Simulation summary

We ran LAK on r2SCAN geometries on an O atom (bonded to 2 In, 1 Ga and 1 Zn; 3.45 Å from the defect) at an O vacancy (charge 0; the missing O was bonded to 2 In, 1 Ga and 1 Zn; nearest metals Ga at 1.6 Å, In at 1.9 Å, Zn at 2.0 Å, In at 2.3 Å and In at 3.6 Å) in amorphous InGaZnO4 (cooled at 270 K/ps) (remark: such values missed their lab check; a learned potential made the glass) and found that its ¹⁷O QCC (C_Q) is -0.75 MHz.